DFT results

bare TiN(100) surface, reaction Ru(dmbd)(CO)3 → Ru(dmbd)(CO)2* + CO* (Ru(dmbd)(CO)3 = tricarbonyl(2,3-dimethylbutadiene)ruthenium) at a full inhibitor layer of acetylacetone (enol) (bound by Hacac → C5H7O2* + ½ H2; 3.4 per nm²), less one molecule per cell,, A = 1.78 nm², P = 10 Pa by transition-state theory on r2SCAN+rVV10 (remark: not checked against measurements; its electronic state is in doubt; the product can fall back, so it assumes a further step that takes 1 s; with estimated vibrations) -> log10 of the net turnover frequency in s⁻¹ at 150 °C, neglecting competing reactions -12.7, log10 of the net turnover frequency in s⁻¹ at 250 °C, neglecting competing reactions -13.4, log10 of the net turnover frequency in s⁻¹ at 350 °C, neglecting competing reactions -13.9
W(110) (clean surface), reaction Mo(PhEt)2 → C16H19Mo* + H* (by C-H scission; Mo(PhEt)2 = bis(ethylbenzene)molybdenum) at a full inhibitor layer of aniline (bound by aniline → C6H6N* + ½ H2; 2.0 per nm²), A = 1.48 nm², P = 10 Pa by transition-state theory on optB88-vdW//r2SCAN+rVV10 (remark: not checked against measurements; a structure isn't fully relaxed; assumes that the H is carried off; with estimated vibrations) -> log10 of the net turnover frequency in s⁻¹ at 150 °C, neglecting competing reactions 4.2, log10 of the net turnover frequency in s⁻¹ at 250 °C, neglecting competing reactions 4.1, log10 of the net turnover frequency in s⁻¹ at 350 °C, neglecting competing reactions 4.1
OH/NH-covered β-Si3N4(0001), with 6.0 OH nm⁻² and 6.0 NH nm⁻², reaction N-H* + Ru(EtCp)(NC4H4) → N-Ru(EtCp)* + pyrrole (Ru(EtCp)(NC4H4) = (ethylcyclopentadienyl)(pyrrolyl)ruthenium), A = 1.50 nm², P = 10 Pa by transition-state theory on HSE06-D3(BJ)//r2SCAN+rVV10 (remark: r2SCAN+rVV10 missed its lab check on sticking probabilities; a higher saddle may lie on the way; other bonds change too; the saddle may be that of another motion; the slab has a lower form; with estimated vibrations) -> log10 of the net turnover frequency in s⁻¹ at 150 °C, neglecting competing reactions -8.7, log10 of the net turnover frequency in s⁻¹ at 250 °C, neglecting competing reactions -6.3, log10 of the net turnover frequency in s⁻¹ at 350 °C, neglecting competing reactions -4.7, log10 of the net turnover frequency in s⁻¹ at 450 °C, neglecting competing reactions -3.8
amorphous SiO2 with 4.1 OH per nm², reaction [C2H3O2]* + MoF6 → F* + [C2H3O2]MoF5 at a full inhibitor layer of acetic acid (bound by AcOH + OH* → C2H3O2* + H2O; 3.4 per nm²), 1.45 nm² cell, gas at 10 Pa by transition-state theory on r2SCAN+rVV10 (remark: not checked against measurements; an unconfirmed saddle; one patch of a glass that a learned potential made; the separated products may be too high; the slab has a lower form; with estimated vibrations) -> log10 of the net turnover frequency in s⁻¹ at 250 °C, neglecting competing reactions -9.3, log10 of the net turnover frequency in s⁻¹ at 400 °C, neglecting competing reactions -7.5, log10 of the net turnover frequency in s⁻¹ at 550 °C, neglecting competing reactions -6.4
amorphous Al2O3 film surface with an areal OH density of 7.2/nm², reaction O-H* + Ru(EtCp)2 → O-Ru(EtCp)* + EtCpH (Ru(EtCp)2 = bis(ethylcyclopentadienyl)ruthenium) at a full inhibitor layer of acetylacetone (enol) (bound by Hacac + OH* → C5H7O2* + H2O; 3.6 per nm²), less one molecule per cell,, A = 1.11 nm², P = 10 Pa by transition-state theory on ωB97M-V//r2SCAN+rVV10 (remark: not checked against measurements; an unconfirmed saddle; one patch of a glass that a learned potential made; the separated products may be too high; the slab has a lower form; with estimated vibrations) -> log10 of the net turnover frequency in s⁻¹ at 150 °C, neglecting competing reactions -29.1, log10 of the net turnover frequency in s⁻¹ at 250 °C, neglecting competing reactions -23.8, log10 of the net turnover frequency in s⁻¹ at 350 °C, neglecting competing reactions -20.3
bare Cu(111), reaction [C4H4N]* + Hf(NMe2)4 → NMe2* + [C4H4N]Hf(NMe2)3* (Hf(NMe2)4 = tetrakis(dimethylamido)hafnium) at a full inhibitor layer of pyrrole (bound by pyrrole → C4H4N* + ½ H2; 4.0 per nm²), less one molecule per cell,, 1.48 nm² cell, gas at 10 Pa by transition-state theory on rev-vdW-DF2//r2SCAN+rVV10 (remark: not checked against measurements; the product can fall back, so it assumes a further step that takes 1 s; with estimated vibrations) -> log10 of the net turnover frequency in s⁻¹ at 150 °C, neglecting competing reactions -6.3, log10 of the net turnover frequency in s⁻¹ at 250 °C, neglecting competing reactions -8.6, log10 of the net turnover frequency in s⁻¹ at 350 °C, neglecting competing reactions -10.2
bare Ru(0001), reaction Ru(dmbd)(CO)3 → Ru(dmbd)(CO)3* (between the inhibitors; Ru(dmbd)(CO)3 = tricarbonyl(2,3-dimethylbutadiene)ruthenium) at a full inhibitor layer of aniline (bound by aniline → C6H6N* + ½ H2; 1.9 per nm²), 1.57 nm² cell, gas at 10 Pa by transition-state theory on r2SCAN+rVV10 (remark: not checked against measurements; from a constrained structure, not a true saddle; other bonds change too; the top may be a constrained point on the way into the layer; with estimated vibrations) -> log10 of the net turnover frequency in s⁻¹ at 150 °C, neglecting competing reactions 2.5, log10 of the net turnover frequency in s⁻¹ at 250 °C, neglecting competing reactions 1.5, log10 of the net turnover frequency in s⁻¹ at 350 °C, neglecting competing reactions 0.9
bare Mo(110), reaction MoO2Cl2 → MoOCl2* + O* at a full inhibitor layer of butanal (bound by butanal → C4H7O* + ½ H2; 5.9 per nm²), less one molecule per cell,, 1.54 nm² cell, gas at 10 Pa by transition-state theory on r2SCAN+rVV10 (remark: not checked against measurements; a higher saddle may lie on the way; the adsorbed precursor is ionized, so this holds only at about one per cell; the inhibitors move aside, over an unknown barrier; with estimated vibrations) -> log10 of the net turnover frequency in s⁻¹ at 250 °C, neglecting competing reactions 4.2, log10 of the net turnover frequency in s⁻¹ at 400 °C, neglecting competing reactions 4.2, log10 of the net turnover frequency in s⁻¹ at 550 °C, neglecting competing reactions 4.1
model Ru native oxide: disordered RuO2 overlayer on Ru(0001), 3.8 OH per nm², reaction OH* + BuPO3H2 → O2P(OH)Bu* + H2O (BuPO3H2 = butylphosphonic acid), A = 1.57 nm², P = 10 Pa by transition-state theory on rev-vdW-DF2//r2SCAN+rVV10 (remark: this method missed its lab check on sticking probabilities; a lower, reacted state exists; its electronic state is in doubt; no saddle was found; one patch of a glass that a learned potential made; the path is probably at a poor site; with estimated vibrations) -> log10 of the net turnover frequency in s⁻¹ at 150 °C, neglecting competing reactions 2.8, log10 of the net turnover frequency in s⁻¹ at 250 °C, neglecting competing reactions 4.2, log10 of the net turnover frequency in s⁻¹ at 350 °C, neglecting competing reactions 4.0, log10 of the net turnover frequency in s⁻¹ at 450 °C, neglecting competing reactions 3.7
amorphous Ta2O5 film surface with an areal OH density of 4.7/nm², reaction O-H* + MoO2Cl2 → O-MoO2Cl* + HCl at a full inhibitor layer of ethanol (bound by EtOH + OH* → C2H5O* + H2O; 4.7 per nm²), less one molecule per cell,, A = 1.27 nm², P = 10 Pa by transition-state theory on ωB97M-V//r2SCAN+rVV10 (remark: not checked against measurements; from a constrained structure, not a true saddle; one patch of a glass that a learned potential made; the products lie above the transition state; the slab has a lower form; with estimated vibrations) -> log10 of the net turnover frequency in s⁻¹ at 250 °C, neglecting competing reactions 2.3, log10 of the net turnover frequency in s⁻¹ at 400 °C, neglecting competing reactions 2.1, log10 of the net turnover frequency in s⁻¹ at 550 °C, neglecting competing reactions 1.8
amorphous TiO2 with 4.1 OH per nm², reaction O-H* + HfCl4 → O-HfCl3* + HCl at a full inhibitor layer of bis(dimethylamino)dimethylsilane (bound by SiMe2(NMe2)2 + H* → SiC4H12N* + C2H7N; 2.0 per nm²), 1.46 nm² cell, gas at 10 Pa by transition-state theory on optB88-vdW//r2SCAN+rVV10 (remark: not checked against measurements; from a constrained structure, not a true saddle; one patch of a glass that a learned potential made; the products lie above the transition state; the separated products may be too high; with estimated vibrations) -> log10 of the net turnover frequency in s⁻¹ at 150 °C, neglecting competing reactions 4.0, log10 of the net turnover frequency in s⁻¹ at 250 °C, neglecting competing reactions 4.0, log10 of the net turnover frequency in s⁻¹ at 350 °C, neglecting competing reactions 3.8
a-Si2N2O with NH2, OH and NH surface densities of 1.7, 3.4 and 3.4 nm⁻², reaction O-H* + MoOCl4 → O-MoCl4(OH)*, A = 1.18 nm², P = 10 Pa by transition-state theory on r2SCAN+rVV10 (remark: this method missed its lab check on sticking probabilities; a higher saddle may lie on the way; its edge-sharing tetrahedra may be unusually reactive; one patch of a glass that a learned potential made; the product can fall back, so it assumes a further step that takes 1 s; the product is barely a minimum; the slab has a lower form; with estimated vibrations) -> log10 of the net turnover frequency in s⁻¹ at 150 °C, neglecting competing reactions -9.9, log10 of the net turnover frequency in s⁻¹ at 250 °C, neglecting competing reactions -10.8, log10 of the net turnover frequency in s⁻¹ at 350 °C, neglecting competing reactions -11.4, log10 of the net turnover frequency in s⁻¹ at 450 °C, neglecting competing reactions -11.8
Cu2O(100) with 5.6 bridging OH/nm² (model of native copper oxide), reaction [C2H5O]* + Ru(tmm)(CO)3 → [C2H5O]Ru(tmm)(CO)2* + CO (Ru(tmm)(CO)3 = tricarbonyl(trimethylenemethane)ruthenium) at a full inhibitor layer of ethanol (bound by EtOH + OH* → C2H5O* + H2O; 5.6 per nm²), less one molecule per cell,, A = 1.43 nm², P = 10 Pa by transition-state theory on optB88-vdW//r2SCAN+rVV10 (remark: not checked against measurements; a higher saddle may lie on the way; a surface atom is drawn up, over an unknown barrier; an unconfirmed saddle; with estimated vibrations) -> log10 of the net turnover frequency in s⁻¹ at 150 °C, neglecting competing reactions -30.2, log10 of the net turnover frequency in s⁻¹ at 250 °C, neglecting competing reactions -24.1, log10 of the net turnover frequency in s⁻¹ at 350 °C, neglecting competing reactions -19.9
Co(0001) (clean surface), reaction Ru(tmm)(CO)3 → Ru(tmm)(CO)2* + CO* (Ru(tmm)(CO)3 = tricarbonyl(trimethylenemethane)ruthenium) at a full inhibitor layer of bis(dimethylamino)dimethylsilane (bound by SiMe2(NMe2)2 → SiC6H17N2* + ½ H2; 0.7 per nm²), A = 1.47 nm², P = 10 Pa by transition-state theory on r2SCAN+rVV10 (remark: not checked against measurements; from a constrained structure, not a true saddle; the product can fall back, so it assumes a further step that takes 1 s; with estimated vibrations) -> log10 of the net turnover frequency in s⁻¹ at 150 °C, neglecting competing reactions 4.1, log10 of the net turnover frequency in s⁻¹ at 250 °C, neglecting competing reactions 3.6, log10 of the net turnover frequency in s⁻¹ at 350 °C, neglecting competing reactions 2.9
amorphous HfO2 with 6.7 OH per nm², reaction AlMe3 → AlMe2* + Me* (AlMe3 = trimethylaluminium), 1.19 nm² cell, gas at 10 Pa by transition-state theory on rev-vdW-DF2//r2SCAN+rVV10 (remark: this method missed its lab check on sticking probabilities; one patch of a glass that a learned potential made; the product can fall back, so it assumes a further step that takes 1 s; with estimated vibrations) -> log10 of the net turnover frequency in s⁻¹ at 150 °C, neglecting competing reactions 0.3, log10 of the net turnover frequency in s⁻¹ at 250 °C, neglecting competing reactions -2.3, log10 of the net turnover frequency in s⁻¹ at 350 °C, neglecting competing reactions -4.4, log10 of the net turnover frequency in s⁻¹ at 450 °C, neglecting competing reactions -5.9
bare TiSi2 (C54) (001), reaction MoCl5 → MoCl4* + Cl* at a full inhibitor layer of acetic acid (bound by AcOH → C2H3O2* + H*; 3.2 per nm²), less one molecule per cell,, A = 1.57 nm², P = 10 Pa by transition-state theory on optB88-vdW//r2SCAN+rVV10 (remark: not checked against measurements; the slab has a lower form; with estimated vibrations) -> log10 of the net turnover frequency in s⁻¹ at 250 °C, neglecting competing reactions 4.1, log10 of the net turnover frequency in s⁻¹ at 400 °C, neglecting competing reactions 4.1, log10 of the net turnover frequency in s⁻¹ at 550 °C, neglecting competing reactions 4.0
m-ZrO2(-111) hydroxylated with 4.5 bridging OH nm⁻², reaction Hf(NO3)4 → Hf(NO3)3* + NO3*, A = 1.33 nm², P = 10 Pa by transition-state theory on optB88-vdW//r2SCAN+rVV10 (remark: r2SCAN+rVV10 missed its lab check on sticking probabilities; a higher saddle may lie on the way; includes a rearrangement of the surface; the adsorbed molecule has a nearly broken bond; the product can fall back, so it assumes a further step that takes 1 s) -> log10 of the net turnover frequency in s⁻¹ at 150 °C, neglecting competing reactions -2.5, log10 of the net turnover frequency in s⁻¹ at 250 °C, neglecting competing reactions -1.9, log10 of the net turnover frequency in s⁻¹ at 350 °C, neglecting competing reactions -1.5, log10 of the net turnover frequency in s⁻¹ at 450 °C, neglecting competing reactions -1.2